GeNb₃S₆ (P6₃/mcm, hexagonal), r2SCAN structure by LAK + Boltzmann transport with a constant mean free path (remark: the same calculation in r2SCAN missed its lab check; so anisotropic that a polycrystal's value can lie far from the mean) → apparent carrier density from the size of the mean Hall coefficient at 295 K 0.509 ×10²² cm⁻³, Hall mobility at 295 K per nm of mean free path 3.48 cm²/(V s)
B2 MgAg (Pm-3m), r2SCAN structure by LAK + Boltzmann transport with a constant mean free path (remark: the same calculation in r2SCAN missed its lab check) → apparent carrier density from the size of the mean Hall coefficient at 295 K 10.8 ×10²² cm⁻³, Hall mobility at 295 K per nm of mean free path 0.627 cm²/(V s)
koutekite (Cu₅As₂), r2SCAN structure, axes c < a < b by r²SCAN + Boltzmann transport with a constant mean free path (remark: this method missed its lab check; the bands' parts of the mean Hall coefficient nearly cancel, so unequal scattering could change even its sign) → apparent carrier density from the size of the mean Hall coefficient at 295 K 6.01 ×10²² cm⁻³, Hall mobility at 295 K per nm of mean free path 0.743 cm²/(V s)
WNiP (P6̄2m, hexagonal), r2SCAN structure by r²SCAN + Boltzmann transport with a constant mean free path (remark: this method missed its lab check) → apparent carrier density from the size of the mean Hall coefficient at 295 K 1.29 ×10²² cm⁻³, Hall mobility at 295 K per nm of mean free path 3.09 cm²/(V s)